Computed values

When Cu₂CdSnSe₃S in #8 (temperature: 300) is calculated with Boltzmann equation in PET-MAD, on a structure that the potential relaxed and DFT didn't (remark: without scattering by electrons), the b-axis lattice thermal conductivity at 300 K (machine-learned interatomic potential, phonon BTE) is 4.37 W/(m K) and the lattice contribution to the c-axis thermal conductivity at 300 K from Boltzmann transport theory with a machine learning potential (MLP) is 4.66 W/(m K). We ran r2SCAN+U+rVV10 on schafarzikite-type NiSb₂O₄ and found that its formation enthalpy is -1.43 eV per atom.